According to ωB97X-D3(BJ), gaseous WOCl4(PMe3)⁻ (doublet, anion of: tetrachlorooxo(trimethylphosphine)tungsten) has a R_W–O of 1.692 Å, a center-to-ligand d_min(W–Cl) of 2.361 Å, a maximum centre-to-ligand W–Cl distance of 2.526 Å, a R_W–P of 2.508 Å, a smallest Cl–W–Cl bond angle of 85 ° and a largest Cl–W–Cl bond angle of 171 °.
At the B3LYP-D4/C-PCM level, the reaction intermediate for cleavage of the W–O bond in WO₂(OH)-OWO₂OH (WO₃ cluster model) by NH₃ in aqueous solution (3 further explicit waters, etchant at 1 mol/L, a path on which the metal first binds the new group; at this point: with the bond whole and a new group other than water on the metal) shows a W–O distance to the leaving group of 2.017 Å, a new W–N bond length of 2.322 Å and an angle of the new bond relative to the bond to the leaving group of 76 °.
At the PBE0-D3(BJ) level, gaseous WO(NEt2)4 shows a W-L bond length (L bound through O) of 1.706 Å, a W-L bond length (L bound through N) of 1.996 Å, a partial charge on the central W from IAO population analysis of 1.68 e and a Bader charge of the central W atom of 2.75 e.
At the ωB97X-D3(BJ) level, gaseous WO2(NH2)2⁺ (doublet, cation of: diamidodioxotungsten) shows a tungsten–oxygen distance (centre to ligand) of 1.690 Å, a center-to-ligand d_min(W–N) of 1.921 Å, a maximum centre-to-ligand W–N distance of 2.121 Å, a N–W–N angle of 108 °, a minimum N-W-O angle of 106 ° and a maximum bond angle θ(N-W-O) of 112 °.
According to PBE0-D3(BJ), gaseous WO2Et2 has a W-L bond length (L bound through O) of 1.698 Å, a W-L bond length (L bound through C) of 2.105 Å, a partial charge on the central W from IAO population analysis of 1.73 e and a Bader charge of the central W atom of 2.56 e.
At the ωB97X-D3(BJ) level, gaseous WO2(NMe2)2⁻ (doublet, anion of: bis(dimethylamido)dioxotungsten) shows a tungsten–oxygen distance (centre to ligand) of 1.753 Å, a tungsten–nitrogen distance (centre to ligand) of 2.030 Å, a N–W–N angle of 90 °, a minimum N-W-O angle of 110 °, a maximum bond angle θ(N-W-O) of 114 ° and an O–W–O angle of 116 °.
At the ωB97X-D3(BJ) level, gaseous WOCl4(NHMe2)⁺ (doublet, in loosely held pieces, cation of: tetrachloro(dimethylamine)oxotungsten) shows a R_W–O of 1.656 Å, a d_min(W–Cl) of 2.236 Å and a R_W–N of 4.574 Å.
At the ωB97X-D3(BJ) level, gaseous WOCl4 (name: tetrachlorooxotungsten) shows a R_W–O of 1.660 Å, a tungsten–chlorine distance (centre to ligand) of 2.281 Å, a smallest Cl–W–Cl bond angle of 87 °, a largest Cl–W–Cl bond angle of 152 ° and a ∠Cl–W–O of 104 °.
At the PBE0-D3(BJ) level, gaseous W(O)HBr3 shows a W-L bond length (L bound through O) of 1.667 Å, a W-L bond length (L bound through H) of 1.685 Å, a shortest center-to-ligand W-Br distance of 2.416 Å, a maximum centre–ligand W–Br bond distance of 2.428 Å, a partial charge on the central W from IAO population analysis of 1.31 e and a Bader charge of the central W atom of 2.32 e.
At the B3LYP-D4/C-PCM level, the transition state in the aqueous cleavage of the W-O bond of WO2(OH)-OWO2OH (a cluster model of WO3) by OH⁻ (3 further explicit waters, etchant at 1 mol/L, hydrolysis; at this point: W-O breaks) shows a W–O distance to the leaving group of 2.848 Å and a magnitude of the imaginary vibrational frequency of 54 1/cm.
At the ωB97X-D3(BJ) level, gaseous WOCl4(AsH3) (name: (arsine)tetrachlorooxotungsten) shows a R_W–O of 1.670 Å, a tungsten–chlorine distance (centre to ligand) of 2.303 Å, a R_W–As of 2.856 Å, a minimum As-W-Cl angle of 78 °, a maximum bond angle θ(As-W-Cl) of 82 ° and a ∠As–W–O of 178 °.
According to ωB97X-D3(BJ), gaseous WOCl4(AsH3)⁺ (doublet, in loosely held pieces, cation of: (arsine)tetrachlorooxotungsten) (remark: DFT may falsely share the charge between the ion's pieces) has a R_W–O of 1.655 Å, a d_min(W–Cl) of 2.220 Å and a R_W–As of 4.140 Å.
According to PBE0-D3(BJ), gaseous W(O)HF3 has a W-L bond length (L bound through O) of 1.669 Å, a W-L bond length (L bound through H) of 1.705 Å, a shortest center-to-ligand W-F distance of 1.840 Å, a maximum centre–ligand W–F bond distance of 1.856 Å, a partial charge on the central W from IAO population analysis of 2.05 e and a Bader charge of the central W atom of 3.01 e.
According to ωB97X-D3(BJ), gaseous WO2F2 (name: difluorodioxotungsten) has a tungsten–oxygen distance (centre to ligand) of 1.690 Å, a tungsten–fluorine distance (centre to ligand) of 1.854 Å, a F–W–F angle of 112 °, a ∠F–W–O of 109 ° and an O–W–O angle of 107 °.
At the B3LYP-D4/C-PCM level, the transition state in the aqueous cleavage of the W-O bond of WO2(OH)-OWO2OH (a cluster model of WO3) by water (3 further explicit waters, in pure water, hydrolysis; at this point: W-O breaks) shows a W–O distance to the leaving group of 2.830 Å and a magnitude of the imaginary vibrational frequency of 58 1/cm.
According to ωB97X-D3(BJ), gaseous WOS⁻ (quartet, anion of: oxosulfidotungsten) has a R_W–O of 1.732 Å, a R_W–S of 2.212 Å and a ∠O–W–S of 133 °.
According to ωB97X-D3(BJ), the gas-phase reaction WCl5 + Si(OH)(OSiH3)3 → W(OH)Cl4 + SiCl(OSiH3)3 (second reactant: a molecular model of a lone silanol; surface modeled: silica) has an interatomic distance R(W-O) of the newly created bond in the first product of 1.84 Å, a Mayer bond order (MBO) of the newly formed W–O bond in the first product of 1.25, a Hirshfeld stockholder charge on the first product's tungsten atom of 0.59 e, a d(Si–Cl) of the new bond in the second product of 2.06 Å, a Mayer bond order (MBO) of the newly formed Si–Cl bond in the second product of 1.12 and a Si Hirshfeld charge (reaction site, product 2) of 0.57 e.
According to B3LYP-D4/C-PCM, the first transition state in the aqueous cleavage of the W-O bond of WO2(OH)-OWO2OH (a cluster model of WO3) by HF2⁻ with NH4⁺ (3 further explicit waters, etchant at 1 mol/L, its parts already together, a path on which the metal first binds the new group; at this point: W-F forms) has a W–O distance to the leaving group of 1.925 Å, a magnitude of the imaginary vibrational frequency of 108 1/cm, a W-F distance (forming bond) of 3.092 Å and an entering group–reaction centre–leaving group angle of 90 °.
At the B3LYP-D4/C-PCM level, the second transition state in the aqueous cleavage of the W-O bond of WO2(OH)-OWO2OH (a cluster model of WO3) by HF2⁻ with NH4⁺ (3 further explicit waters, etchant at 1 mol/L, its parts already together, a path on which the metal first binds the new group; at this point: W-F forms and H transfer) shows a W–O distance to the leaving group of 1.910 Å, a magnitude of the imaginary vibrational frequency of 100 1/cm, a W-F distance (forming bond) of 3.337 Å and an entering group–reaction centre–leaving group angle of 87 °.
At the ωB97X-D3(BJ) level, gaseous WOCl4(NCMe)⁺ (doublet, cation of: (acetonitrile)tetrachlorooxotungsten) shows a R_W–O of 1.659 Å, a center-to-ligand d_min(W–Cl) of 2.217 Å, a maximum centre-to-ligand W–Cl distance of 2.408 Å, a R_W–N of 2.350 Å, a smallest Cl–W–Cl bond angle of 63 ° and a largest Cl–W–Cl bond angle of 152 °.